First-principles data

When dissolved Nb in Al2Cu [I4/mcm] (chemical potentials bounded by the elemental phases or spontaneous vacancy formation, competing compounds not considered) is calculated with r2SCAN (remark: this method missed its lab check), the Q (V_Al mechanism, equilibrium, Cu-rich, from the most stable site) is 1.89 eV and the Q (V_Al mechanism, equilibrium, Al-rich, from the most stable site) is 2.13 eV.